{"compound": "In4PAs3", "space_group": "R-3m", "method": "DFT (LDA)", "density of states within about 0.2 eV of the Fermi level [states/eV per atom]": 0.576}
{"compound": "HfZr2Se2Te4", "space_group": "P1", "method": "HISS", "density of states within about 0.4 eV of the Fermi level [states/eV per atom]": 0.068}
{"compound": "TiMoSTe3", "space_group": "P3m1", "system": "neutral Te interstitial (Te_i), 54-atom cell", "method": "DFT (LDA)", "calculated gap between filled and empty levels [eV]": 0.073}
{"compound": "(010) HgZnSSe surface", "space_group": "Pm", "system": "6.0 Å film", "method": "DFT (LDA)", "remark": "doubtful: it includes the strain energy of another functional's geometry", "surface energy [J/m²]": 0.45}